Calculated properties

OFR2 run on rhombohedral NiCuAl₂ [R3m] finished: electronic DOS in a window of about ±0.2 eV centered on the Fermi energy = 0.351 states/eV per atom
vdW-DF-cx run on trigonal Zr₂SSe₂Te [P3m1] finished: electronic DOS in a window of about ±0.2 eV centered on the Fermi energy = 0.213 states/eV per atom
r2SCAN run on cubic Mg₂AuCu [Fm3̄m] finished: electronic DOS in a window of about ±0.2 eV centered on the Fermi energy = 0.267 states/eV per atom, average Fermi velocity = 12.56 10⁵ m/s, Drude ħω_p (rms average over x, y and z) = 8.395 eV, orientationally averaged ρλ figure of merit = 9.139 10⁻¹⁶ Ω m²
optB86b-vdW run on trigonal AlNbMo₄ [P3̄m1] finished: electronic DOS in a window of about ±0.2 eV centered on the Fermi energy = 0.828 states/eV per atom
N12 run on orthorhombic VNbP₂ [Pmc2₁], in the unit cell of VWP₂ finished: electronic DOS in a window of about ±0.2 eV centered on the Fermi energy = 0.393 states/eV per atom
HSE06 run on cubic Y₆Al₂C [Fm3̄m], in the unit cell of Y₆Al₂O (remark: doubtful: the average over energy may be far from the value at the Fermi level itself, and can even change the other way) finished: electronic DOS in a window of about ±0.2 eV centered on the Fermi energy = 0.537 states/eV per atom
HSE06 run on trigonal Nb₂W₂MoC₅ [P3m1] finished: electronic DOS in a window of about ±0.2 eV centered on the Fermi energy = 0.326 states/eV per atom
HSE06 run on tetragonal PdCu₄ [I4/m], +1.5% [001] uniaxial strain finished: electronic DOS in a window of about ±0.2 eV centered on the Fermi energy = 0.246 states/eV per atom, strain energy = 0.663 meV atom⁻¹, σ_uniaxial (tensile > 0) = 1.055 GPa
vdW-DF-C09 run on 2H-gold finished: electronic DOS in a window of about ±0.2 eV centered on the Fermi energy = 0.288 states/eV per atom
PBEsol run on orthorhombic Ta₂TiN₃ [Amm2] finished: electronic DOS in a window of about ±0.2 eV centered on the Fermi energy = 0.492 states/eV per atom, arithmetic mean of the Voigt and Reuss shear moduli = 219.7 GPa, Hill-averaged Young's modulus = 537.5 GPa, Drude ħω_p (rms average over x, y and z) = 3.413 eV, orientationally averaged ρλ figure of merit = 13.68 10⁻¹⁶ Ω m², VRH Poisson's ratio = 0.223
LDA run on tetragonal Tl₃BiTe₄ [I4/mmm] finished: electronic DOS in a window of about ±0.2 eV centered on the Fermi energy = 0.515 states/eV per atom
rev-vdW-DF2 run on hexagonal HfTiSi [P6̄2m] finished: electronic DOS in a window of about ±0.2 eV centered on the Fermi energy = 0.559 states/eV per atom
HSE06 run on tetragonal VSb₂ (vanadium diantimonide) [I4/mcm], (110) in-plane biaxial strain of -3% finished: electronic DOS in a window of about ±0.2 eV centered on the Fermi energy = 0.421 states/eV per atom, strain energy = 31.97 meV atom⁻¹, mean biaxial stress (tension positive) = -9.221 GPa
MS-PBEl run on tetragonal WRu₄Al₃ [I4/mmm], -2.25% [100] uniaxial strain finished: electronic DOS in a window of about ±0.2 eV centered on the Fermi energy = 0.298 states/eV per atom
HSE06 run on MgZrCo [Cmcm], at 6 GPa finished: electronic DOS in a window of about ±0.2 eV centered on the Fermi energy = 0.474 states/eV per atom
MS1 run on cubic TiNbCr₄ [F4̄3m] finished: electronic DOS in a window of about ±0.2 eV centered on the Fermi energy = 0.593 states/eV per atom